Re (P63/mmc), free-standing [2-1-10] NW (diameter 1.25 nm), 23 atoms per unit cell by PBEsol on rescaled r2SCAN geometries (remark: this method missed its lab check on elements' work functions) => work function 4.81 eV
Fe impurity at the bcc-Mo Σ19(116)[1-10] STGB, 1 solute atom per 0.61 nm² by r2SCAN (remark: not checked against measurements) => free-surface segregation energy from a substitutional site in bulk Mo (negative if bound) (solute left where the cleavage finds it) -0.92 eV